Sr₅GeSb₂ [Pnma] by r2SCAN+rVV10 => calculated band gap 0.73 eV